* regular Si atom (as a self-trapping site) near the interface of monoclinic HfO2(001) on amorphous SiO2, within a-SiO2, 0.6 Å beyond interface 1, first shell of 4 O: HSE06 (remark: one site in one model; includes a wider rearrangement of the stack; this method missed its lab check) Fermi level above the monoclinic HfO2 VBM at which charge states 0 and -2 have equal formation energy 5.21 eV, ε(0/-2) below the conduction band minimum of monoclinic HfO2 0.47 eV, thermodynamic charge-state transition energy (0/-2) measured from the valence band top of amorphous SiO2 5.76 eV, energy from the 0/-2 transition level up to the amorphous SiO2 CBM 1.71 eV